First-principles data

GGA-PBEsol run on FeNiF4 [Cmmm] finished: density of states within about 0.2 eV of the Fermi energy = 0.635 states/eV per atom, near-E_F spin polarization = -100 %, maximum site-projected spin moment = 3.518 μ_B
r²SCAN run on B19 WIr finished: density of states within about 0.2 eV of the Fermi energy = 0.593 states/eV per atom, mean Fermi speed = 5.960 10⁵ m/s
PBE+D3 run on Ga2PSb [P3m1, no. 156], -1% (0001) biaxial strain finished: density of states within about 0.2 eV of the Fermi energy = 0.053 states/eV per atom
r²SCAN run on α-nickel(II) sulfide finished: density of states within about 0.2 eV of the Fermi energy = 0.637 states/eV per atom
GGA-PBEsol run on BiTe3 [R3m, no. 160] finished: density of states within about 0.2 eV of the Fermi energy = 0.692 states/eV per atom
revPBE run on NiAg [R-3m] (remark: doubtful) finished: density of states within about 0.2 eV of the Fermi energy = 1.009 states/eV per atom
LDA run on VSeTe, 2D sheet, uniaxial strain of +3% in the sheet plane, transverse to the shortest primitive vector finished: density of states within about 0.2 eV of the Fermi energy = 0.866 states/eV per atom, near-E_F spin polarization = -6.84 %, maximum site-projected spin moment = 0.492 μ_B
GGA-PBE run on CuZr [Pm-3m, no. 221] finished: density of states within about 0.2 eV of the Fermi energy = 1.402 states/eV per atom, mean Fermi speed = 2.928 10⁵ m/s
LDA run on cubic perovskite CaMoO3 [Pm-3m, no. 221], at 2 GPa (remark: doubtful) finished: density of states within about 0.2 eV of the Fermi energy = 0.325 states/eV per atom
WC run on Ti2VC2N [I4mm, no. 107] finished: density of states within about 0.2 eV of the Fermi energy = 0.420 states/eV per atom
r²SCAN run on CaHfCd4Sb4 [P2/m, no. 10] (remark: doubtful) finished: density of states within about 0.2 eV of the Fermi energy = 0.263 states/eV per atom
SCAN run on HfNiGeSi [Pm, no. 6], +2.4% (001) biaxial strain finished: density of states within about 0.2 eV of the Fermi energy = 0.515 states/eV per atom
PBE+D3(BJ) run on NbPtS4 [P2/m] finished: density of states within about 0.2 eV of the Fermi energy = 0.619 states/eV per atom
GGA-PBE run on CrBrCl [P4/nmm, no. 129] finished: density of states within about 0.2 eV of the Fermi energy = 1.403 states/eV per atom, near-E_F spin polarization = 100 %, maximum site-projected spin moment = 3.779 μ_B
GGA-PBE run on Ru9Pt [P-6m2, no. 187], -1.5% (10-10) biaxial strain finished: density of states within about 0.2 eV of the Fermi energy = 0.839 states/eV per atom
GGA-PBE run on Nb3V3Fe2 [R3m], on the lattice of Nb3V3Ru2 finished: density of states within about 0.2 eV of the Fermi energy = 0.894 states/eV per atom
GGA-PBEsol run on La2NP [R-3m, no. 166], -4.5% biaxial strain parallel to (0001), zero out-of-plane strain (remark: doubtful) finished: density of states within about 0.2 eV of the Fermi energy = 0.206 states/eV per atom
GGA-PBEsol run on NbReB [Fmmm, no. 69] finished: density of states within about 0.2 eV of the Fermi energy = 0.660 states/eV per atom
GGA-PBE run on MnGeN2 [P3m1], +1% biaxial strain in the (0001) plane (remark: not the ground state; doubtful) finished: density of states within about 0.2 eV of the Fermi energy = 0.617 states/eV per atom, near-E_F spin polarization = -5.43 %, total energy per atom referenced to zero strain = 0.663 meV atom⁻¹
vdW-DF-C09 run on D022 NbPd3 [I4/mmm, no. 139], +1.6% biaxial strain parallel to (100), zero out-of-plane strain finished: density of states within about 0.2 eV of the Fermi energy = 0.507 states/eV per atom, mean Fermi speed = 4.416 10⁵ m/s
GGA-PBE run on aluminum [R-3c, no. 167] finished: density of states within about 0.2 eV of the Fermi energy = 0.416 states/eV per atom
LDA run on NbWSi2 [Pmmm, no. 47], at 3 GPa finished: density of states within about 0.2 eV of the Fermi energy = 0.534 states/eV per atom, mean Fermi speed = 6.645 10⁵ m/s
LDA run on Ti5CN4 [C2/m, no. 12], -1% (001) biaxial strain finished: density of states within about 0.2 eV of the Fermi energy = 0.340 states/eV per atom
GGA-PBE run on Sr5Hg4Al [P4/mmm, no. 123] finished: density of states within about 0.2 eV of the Fermi energy = 0.623 states/eV per atom